Crystal  Space group  System  Theory  E_surf [J/m^2]
Co2HfSi2(100) slab  I4/mmm  t_film = 7.4 Å  DFT (PBEsol)  2.88